crystal  space group  case  functional  result
HfSnS4  P-3m1  +2.4% biaxial strain in the (0001) plane  vdW-DF-cx  energy relative to the unstrained cell 12.06 meV/atom; mean in-plane stress, positive in tension 3.488 GPa
SnGeSi2O8  C2  uniaxial strain ∥ [100]: +0.8%  SevenNet-0 (machine-learned potential)  energy relative to the unstrained cell 0.111 meV/atom; uniaxial stress, positive in tension 0.272 GPa